Calculations on ordered Ta₀.₂₅Nb₀.₇₅N in #42 with MACE-MPA-0 (machine-learned potential) yield a formation energy of -1.09 eV/atom.

With PBE+D3(BJ), we obtain for Sb4Se3Te3 in Pm a formation energy of -0.16 eV/atom.

With LDA, we obtain for Al2B2P3N in P-6m2 (remark: doubtful: it includes the strain energy of another functional's geometry) a formation energy of 0.24 eV/atom.

Calculations on ordered LiTa₀.₅Nb₀.₅O₃ in #146 with vdW-DF-cx (remark: doubtful: it includes the strain energy of another functional's geometry) yield a formation energy of -2.72 eV/atom.

With PBEsol, we obtain for MoSi₃C₄ in #156 a formation energy of 0.01 eV/atom.

With SevenNet-0 (machine-learned potential), we obtain for In₂AlGa₃N₆ in #1 a formation energy of -0.46 eV/atom.

With r2SCAN, we obtain for SnWO₅ in #26 a formation energy of -1.95 eV/atom.

With SevenNet-l3i5 (machine-learned potential), we obtain for CrNi3 in P-6m2 a formation energy of 0.01 eV/atom.

Calculations on rock-salt LiH with rSCAN (remark: doubtful: it includes the strain energy of another functional's geometry) yield a formation energy of -0.47 eV/atom. As measured, LiH (Fm-3m) has a formation enthalpy of -90.54 kJ/mol (298.15 K).

Calculations on GeLuScTiO₆ in #146 with LDA yield a formation energy of -3.27 eV/atom.

With PET-MAD-S 1.6 (machine-learned potential), we obtain for a 2D sheet of In₄AlGaSe₆ a formation energy of -0.69 eV/atom.

Calculations on BaSr₃BiSb in #44 with LDA yield a formation energy of -0.93 eV/atom.

Calculations on SnSi₅ in #12 with LDA yield a formation energy of 0.08 eV/atom.

With PBEsol, we obtain for HfNiAl in #189 a formation energy of -0.66 eV/atom.

Calculations on ordered PbGe₀.₅Si₁.₅C₃ in #157 with PBE yield a formation energy of 0.58 eV/atom.

Calculations on CoFe in #65 with PBEsol yield a formation energy of 0.01 eV/atom.